crystal; space group; system; functional; remark; result
elementary step RhH(PF3)* → RhH* + PF3* on RhAl(110) with mixed Al/Rh termination; -; -; RPBE//rev-vdW-DF2; this method puts whole depositions too far uphill; surface reaction energy ΔE, each adsorbate in its own cell 0.28 eV
amorphous organosilicate dielectric (SiCOH) averaging 0.67 methyl groups per silicon atom (simulated as Si27C18O45H54); -; reaction Si-O + H2S → Si-SH + H-O of one molecule with one Si-O bond, one representative site, d(Si–O) = 1.63 Å, ∠Si–O–Si = 148°, attacked Si bound to 3 O + 1 C, leaving O to 2 Si; PBE0-D3(BJ) on r2SCAN+rVV10 geometries; "barely checked against measurements; the glass is a bond-switching model; probably about 0.2 eV too low, to judge by coupled cluster on molecules"; "TS energy (relative to the isolated molecule and bare glass) 2.01 eV; barrier to reaction from the molecule's energetically most favourable state beside the bond 2.05 eV"
yttrium-doped rocksalt Zn0.67Mg0.33O, dopant site fraction 4.17%, compensating cation-vacancy site fraction 2.08%; -; unstressed, disorder represented by a single Zn29Mg16Y2O48 quasirandom cell; DFT-r2SCAN; the same calculation in r2SCAN+rVV10 missed its lab check; energy difference from the wurtzite phase, E − E_wurtzite 35.9 meV per formula unit
*Al(Me-amd)I → *Al(Me-amd) + *I on CoAl(110) (Al/Co termination); -; Me-amd: N,N'-dimethylacetamidinate; harmonic transition-state theory on rev-vdW-DF2; "this method missed its lab check on barriers; a bond is so stretched that an adsorbate may be little more than its pieces"; "log10 of the forward rate coefficient in s⁻¹ at 200 °C 10.5; log10 of the forward rate coefficient in s⁻¹ at 300 °C 10.8; log10 of the forward rate coefficient in s⁻¹ at 400 °C 11.0"
hydroxylated m-ZrO2(-111), OH_br density = 4.5 nm⁻² (br = bridging); -; reaction OH* + CF3COOH → O2CCF3* + H2O (surface group's replacement), slab model with a 1.33 nm² lateral cell; r2SCAN+rVV10; the saddle covers only a later part of the step; Bader atomic charge Q(H) of the reacting atom in the transition-state structure 0.63 e
amorphous InGaZnO4; -; "Ga atom (bonded to 4 O; 2.69 Å from the defect) at interstitial H (charge +1; as a hydroxyl; nearest metals Zn at 2.3 Å, Zn at 2.4 Å, Zn at 2.5 Å, In at 2.5 Å and In at 2.7 Å)"; HSE06 on r2SCAN geometries; "such values missed their lab check; a learned potential made the glass"; ⁷¹Ga NMR quadrupolar coupling parameter C_Q 17.4 MHz
one Pd atom on free-standing graphene with a 555-777 divacancy; -; -; HSE06+rVV10 on r2SCAN+rVV10 geometries; not checked against measurements; out-of-plane migration barrier through the layer from the landing site 5.17 eV
Al5W; P6_322; -; TASK; not checked against measurements; "(ρ₀λ)_a, constant mean free path 24.4 ×10⁻¹⁶ Ω m²; ρλ along the c axis at constant λ 27.9 ×10⁻¹⁶ Ω m²; (ρ₀λ)_avg, average over transport directions, constant mean free path 25.4 ×10⁻¹⁶ Ω m²"
monoclinic HfO2; P21/c; Nb on Hf's site, charge +1, no free-carrier scattering, averaged over directions; PBEsol (partly with r2SCAN force constants) + T-matrix and Boltzmann transport; "the same calculation in r2SCAN missed its lab check on dopants that give free carriers; the defect's scattering is probably a little low; the host's anharmonic force constants fit less well than usual"; "lattice thermal conductivity (LTC) with 1 × 10^17 defects/cm^3 at T = 300 K 13.1 W/mK; κ_L at 300 K with 1 × 10¹⁸ defects/cm³ 13.1 W/mK; κ_L at 300 K with 1 × 10¹⁹ defects/cm³ 13.1 W/mK; lattice thermal conductivity κ_L (300 K, 1e20 defects/cm³) 12.5 W/mK; k_L (300 K, defect conc. 1e21 cm⁻³) 9.64 W/mK"
CO adsorbed on the clean β-Mo2N(001) surface; -; non-dissociative adsorption, θ = 0.69 nm⁻²; vdW-DF2; the surface is metastable, as it has a lower form; length of the shortest adsorbate-to-surface C-Mo bond 2.21 angstrom
clean silicon (001) surface with a 2×1 reconstruction; -; reaction Si2H6(g) → Si2H5* + H* (dissociative adsorption) at facing atoms of two dimer rows (bare Si and bare Si), slab model with a 2.36 nm² lateral cell; HSE06-D3(BJ)//r2SCAN+rVV10; "r2SCAN+rVV10 missed its lab check on barriers; a state with two lone dangling bonds may have a lower, spin-polarized form; the saddle may be that of another motion"; "activation energy with respect to the adsorbed reactant -0.03 eV; transition state energy with respect to the isolated reactants -0.86 eV; activation energy of the reverse reaction 1.59 eV; max(E_j − E_i) over all states i and later states j of the reaction path 0.00 eV"
gas-phase reaction WCl5 + Si(NH2)4 → W(NHSi(NH2)3)Cl4 + HCl; -; "second reactant: a molecular model of an amino group; surface modeled: silicon nitride"; transition-state theory with Eckart tunneling on r2SCAN-D4//ωB97X-D3(BJ) (ωB97X-V for some structures); "not checked against measurements; another of the model's groups binds in the highest saddle, which may lie too low; a far lower saddle may exist; overstated, as the saddle lies below the reactants; strong spin-orbit coupling is left out"; "log10 k at 100 °C (high-pressure limit, k in cm³ molecule⁻¹ s⁻¹) -14.5; log10 k at 200 °C (high-pressure limit, k in cm³ molecule⁻¹ s⁻¹) -14.8; log10 k at 300 °C (high-pressure limit, k in cm³ molecule⁻¹ s⁻¹) -15.0; log10 k at 400 °C (high-pressure limit, k in cm³ molecule⁻¹ s⁻¹) -15.1"